1. Lu [P63/mmc], at 4 GPa: vdW-DF2 (remark: doubtful) mean Fermi velocity 2.965 10⁵ m/s
2. Mn₂ZnAl [P4/mmm], +0.8% axial strain in the [001] direction: DFT (PBEsol) mean transverse strain -0.272 %